Q: What does r2SCAN give for YbAlPO [Pmc21]?
A: The nearest neighbours (Al–O) is 1.82 Å, the nearest neighbours (Al–P) is 2.35 Å and the nearest neighbours (Yb–O) is 2.35 Å.

Q: What does r2SCAN+U give for Ra2CmMoO6 [I4/mmm]?
A: The nearest neighbours (Mo–O) is 1.92 Å, the nearest neighbours (Cm–O) is 2.31 Å and the nearest neighbours (Ra–O) is 3.04 Å.

Task: estimate the r2SCAN+rVV10 result for Ce2NaRb3Te6 [C2/m].
Answer: nearest neighbours (Ce–Te) 3.09 Å, nearest neighbours (Na–Te) 3.25 Å and nearest neighbours (Rb–Te) 3.56 Å

Task: estimate the r2SCAN+U result for As2O9Sr2V [Cc].
Answer: nearest neighbours (V–O) 1.65 Å, nearest neighbours (As–O) 1.66 Å and nearest neighbours (Sr–O) 2.53 Å

Q: What does r2SCAN give for Mn2Co2NiIrAl2 [P-4m2]?
A: The nearest neighbours (Mn–Co) is 2.49 Å, the nearest neighbours (Mn–Ni) is 2.49 Å, the nearest neighbours (Co–Al) is 2.50 Å and the nearest neighbours (Ir–Al) is 2.53 Å.

Q: What does r2SCAN give for BiNbSn [Fddd]?
A: The nearest neighbours (Nb–Nb) is 2.89 Å, the nearest neighbours (Nb–Sn) is 2.93 Å and the nearest neighbours (Bi–Bi) is 3.01 Å.

Q: What does r2SCAN+rVV10 give for Ac3CeCs3Se8 [R-3m]?
A: The nearest neighbours (Ce–Se) is 2.89 Å, the nearest neighbours (Ac–Se) is 3.10 Å and the nearest neighbours (Cs–Se) is 3.63 Å.

Q: What does r2SCAN give for LaScZn3 [Cmcm]?
A: The nearest neighbours (Zn–Zn) is 2.59 Å, the nearest neighbours (Sc–Zn) is 2.84 Å and the nearest neighbours (La–Zn) is 3.16 Å.

Task: estimate the r2SCAN result for FeCo [P4mm].
Answer: nearest neighbours (Fe–Co) 2.43 Å

Task: estimate the r2SCAN result for CaCuP2 [Fmm2].
Answer: nearest neighbours (P–P) 2.19 Å, nearest neighbours (Cu–P) 2.34 Å and nearest neighbours (Ca–P) 2.93 Å

Task: estimate the r2SCAN result for Sr6Rh2Ag [P-31m].
Answer: nearest neighbours (Sr–Rh) 2.94 Å and nearest neighbours (Sr–Ag) 3.27 Å

Task: estimate the r2SCAN result for CuInY2 [P4/mmm].
Answer: nearest neighbours (Y–Cu) 3.02 Å and nearest neighbours (Y–In) 3.26 Å

Task: estimate the r2SCAN result for Sc6IrAu5 [Cmmm].
Answer: nearest neighbours (Sc–Ir) 2.83 Å and nearest neighbours (Sc–Au) 2.87 Å

Q: What does r2SCAN give for Cu6GaGe [P-6m2]?
A: The nearest neighbours (Cu–Cu) is 2.56 Å, the nearest neighbours (Cu–Ga) is 2.58 Å and the nearest neighbours (Cu–Ge) is 2.58 Å.

Q: What does r2SCAN give for NiCuAs2 [P-3m1]?
A: The nearest neighbours (Ni–As) is 2.41 Å and the nearest neighbours (Ni–Cu) is 2.50 Å.

Q: What does r2SCAN+rVV10 give for Tl2SrBr4 [C2/m]?
A: The nearest neighbours (Sr–Br) is 3.02 Å and the nearest neighbours (Tl–Br) is 3.30 Å.